{"compound": "stishovite (SiO2)", "space_group": "P42/mnm", "method": "PBE+D3(BJ)", "remark": "doubtful: it includes the strain energy of another functional's geometry", "energy relative to the P6322 structure [meV/atom]": 65.03}